{"compound": "V2CP MAX phase", "space_group": "P63/mmc", "system": "(11-20) surface, 4.6 Å film", "method": "DFT-PBEsol", "density of states within about 0.2 eV of the Fermi energy [states/eV per atom]": 0.820}
{"compound": "Cd2PCl", "system": "(11-20) film, about 9 Å thick (on the ordered crystal's own axes), with As for the outermost P", "method": "DFT-PBE", "electron affinity χ [eV]": 4.38}
{"compound": "Ag2InAlSe4", "space_group": "I-4", "system": "(100) surface, 12.0 Å film", "method": "DFT-PBEsol", "calculated bandgap energy [eV]": 0.48}
{"compound": "monoclinic GaAl5P2As4 (010) surface", "space_group": "Cm, No. 8", "system": "film thickness 18.0 Å", "method": "DFT-PBE", "VBM depth below vacuum [eV]": 5.29}
{"compound": "monoclinic B3Al2As5", "space_group": "C2, No. 5", "method": "DFT (r2SCAN)", "heat of formation [eV atom⁻¹]": -0.16}
{"compound": "HfO2", "system": "(001) film, about 8 Å thick", "method": "DFT (r2SCAN)", "electron affinity χ [eV]": 2.89}
{"compound": "B1 LiCl (110) surface", "system": "film thickness 12.6 Å", "method": "rSCAN", "VBM depth below vacuum [eV]": 7.04}
{"compound": "2H-Au", "system": "substitutional indium atom, 1 in every 36 substituted", "method": "DFT-PBE", "density of states within about 0.4 eV of the Fermi energy [states/eV per atom]": 0.290}
{"compound": "trigonal RuCo", "space_group": "P-3m1, No. 164", "method": "DFT-PBE", "density of states within about 0.2 eV of the Fermi energy [states/eV per atom]": 1.078, "mean magnitude of the group velocity on the Fermi surface [10⁵ m/s]": 3.607, "spin polarization P close to the Fermi level [%]": -12.20, "largest local spin magnetic moment μ_spin [μB]": 1.513}
{"compound": "monoclinic Na3BN2", "space_group": "P21/c, No. 14", "system": "neutral vacancy on the sodium sublattice (4-fold site), supercell size: 24 atoms, reference: pure elements", "method": "DFT-PBEsol", "formation energy [eV]": 2.48}
{"compound": "tetragonal ordered Sn0.75Si0.25", "space_group": "P-4m2, No. 115", "method": "DFT-PBE", "lattice parameter a [Å]": 4.487, "unit-cell edge length c [Å]": 6.385}
{"compound": "rhombohedral ordered GaP0.6As0.4 (11-20) surface", "space_group": "R3m, No. 160", "system": "film thickness 5.9 Å", "method": "DFT-PBEsol", "VBM depth below vacuum [eV]": 5.23}
{"compound": "orthorhombic HfPtS2Se2", "space_group": "Imm2, No. 44", "method": "DFT-PBE", "heat of formation [eV atom⁻¹]": -0.83}
{"compound": "GeSi9", "space_group": "Cm", "system": "In substituting for Si (site 3 of 9), 1 in 27", "method": "DFT (r2SCAN)", "calculated occupied-unoccupied gap [eV]": 0.000, "calculated largest energy gap near the Fermi level [eV]": 0.240}
{"compound": "tetragonal ordered Hf0.5Ti0.5C (110) surface", "space_group": "P4/mmm, No. 123", "system": "film thickness 8.9 Å", "method": "DFT-PBE", "density of states within about 0.2 eV of the Fermi energy [states/eV per atom]": 0.173}
{"compound": "orthorhombic ordered Hf0.5Ti0.5Si (010) surface", "space_group": "Pmc21, No. 26", "system": "film thickness 15.3 Å", "method": "DFT-PBEsol", "⟨d_NN⟩ [Å]": 2.501, "slab thickness d between the centres of the outermost atoms [Å]": 14.34, "shortest interatomic distance [Å]": 2.372}
{"compound": "hexagonal Ta3Nb2VN6", "space_group": "P-6, No. 174", "method": "vdW-DF-cx", "density of states within about 0.4 eV of the Fermi energy [states/eV per atom]": 0.168}
{"compound": "diamond (C)", "system": "(111)-oriented surface, hydrogen-terminated film, 8.2 Å thick", "method": "DFT-PBEsol", "z_max − z_min of the non-H nuclei in the slab [Å]": 6.630, "smallest separation between two non-hydrogen atoms [Å]": 1.529}
{"compound": "monoclinic Tl3AsSeS2", "space_group": "Cm, No. 8", "method": "DFT-PBE", "electron band mass [m_e]": 0.61}
{"compound": "orthorhombic WHf3Se8", "space_group": "Pmm2, No. 25", "method": "SCAN", "density of states within about 0.4 eV of the Fermi energy [states/eV per atom]": 0.341}
{"compound": "zinc-blende CdTe", "space_group": "F-43m", "system": "(110) surface, 4.7 Å film", "method": "LAK", "electron affinity χ [eV]": 3.35, "expt.": "CdTe (cubic, F-43m): electron affinity = 4.28 eV"}
{"compound": "BiSbBr6", "space_group": "C2", "system": "sheet, 2 layers", "method": "vdW-DF-cx", "VBM depth below vacuum [eV]": 6.80}
{"compound": "cubic MnFeNi6", "space_group": "Fm-3m, No. 225", "system": "substitutional cobalt on the nickel site, 1 in every 24 substituted", "method": "DFT-PBEsol", "lattice parameter a [Å]": 7.000, "avg. dopant–NN distance (12 neighbors) [Å]": 2.471, "relative change in volume per atom [%]": -0.060}
{"compound": "tetragonal Fe2CoNi (110) surface", "space_group": "P4/mmm, No. 123", "system": "film thickness 4.0 Å", "method": "BLYP", "remark": "doubtful: the cells may differ in a second way, such as a distortion that only some of them made, so their differences needn't come from the stated change", "workfunction [eV]": 4.30}
{"compound": "triclinic Sn3Se4S2", "space_group": "P-1, No. 2", "method": "r²SCAN+D3(BJ)", "hole conductivity effective mass (directional harmonic mean) [m_e]": 0.895}
{"compound": "Sc2In4O9", "space_group": "Cm", "method": "SevenNet-0 (machine-learned potential)", "B_0 [GPa]": 157}
{"compound": "trigonal PdCrSb2 (10-10) surface", "space_group": "P-3m1, No. 164", "system": "film thickness 10.6 Å", "method": "DFT-PBEsol", "surface energy σ [J/m^2]": 0.91}
{"compound": "SnGeSb4Se8", "space_group": "C2/m", "system": "sheet, 2 layers", "method": "rVV10", "calculated minimum direct band gap [eV]": 0.268}
{"compound": "orthorhombic Mg3AsSb", "space_group": "Pmm2, No. 25", "method": "DFT-PBE", "lattice parameter a [Å]": 4.416, "lattice parameter b [Å]": 4.641, "unit-cell edge length c [Å]": 6.580, "crystal density [g cm⁻³]": 3.320, "⟨d_NN⟩ [Å]": 2.747, "average distance from Sb to its 6 nearest neighbors [Å]": 2.869}
{"compound": "1T-NiTe2 (10-10) surface", "space_group": "P-3m1, No. 164", "system": "film thickness 6.7 Å", "method": "DFT-PBEsol", "remark": "doubtful: the k-mesh, or the interpolation on it, may be too coarse", "density of states within about 0.2 eV of the Fermi energy [states/eV per atom]": 0.352}
{"compound": "In3Ga2P2As3", "space_group": "R3m", "system": "(11-20) surface, 4.1 Å film", "method": "DFT (LDA)", "VBM depth below vacuum [eV]": 5.42}
{"compound": "monoclinic NiPS3", "space_group": "C2/m, No. 12", "system": "neutral vacancy on the nickel sublattice, 30-atom supercell", "method": "r²SCAN+rVV10", "cell spin magnetic moment [μB]": 0.000, "largest local spin magnetic moment μ_spin [μB]": 1.411}